Within PBE0-D3(BJ), the gas-phase reaction In(CF3)Cl2 → InCl2 + CF3 is found to have a In-C distance to the leaving ligand in the reactant of 2.210 Å, a total Wiberg-Mayer bond order to the leaving ligand of 0.73, a relaxed force constant of the bond that breaks of 172 N/m, a Bader charge on the leaving ligand in the reactant of -0.39 e and an electronic dissociation energy to unrelaxed fragments of 233 kJ/mol.
the gas-phase reaction In(CH2Ph)Cl2 → InCl2 + CH2Ph was studied in PBE0-D3(BJ), where its In-C distance to the leaving ligand in the reactant equals 2.156 Å, its total Wiberg-Mayer bond order to the leaving ligand equals 0.81, its relaxed force constant of the bond that breaks equals 179 N/m, its Bader charge on the leaving ligand in the reactant equals -0.25 e and its electronic dissociation energy to unrelaxed fragments equals 252 kJ/mol.
the gas-phase reaction In(dmp)3 → In(dmp)2 + dmp (dmp: 3-dimethylaminopropyl) was studied in PBE0-D3(BJ), where its In-C distance to the leaving ligand in the reactant equals 2.197 Å, its In-N distance to the leaving ligand in the reactant equals 3.589 Å, its total Wiberg-Mayer bond order to the leaving ligand equals 0.80, its relaxed force constant of the bond that breaks equals 164 N/m, its Bader charge on the leaving ligand in the reactant equals -0.45 e and its electronic dissociation energy to unrelaxed fragments equals 318 kJ/mol.